1. TiTa2Cu [P4mm]: PET-OMat-S (machine-learned potential) ΔEf 0.04 eV per atom
2. C2Cl16Si6 [P-1]: HSE06+D3(BJ) (remark: without LO-TO splitting) maximum zone-center phonon frequency (no LO-TO splitting) 892 cm⁻¹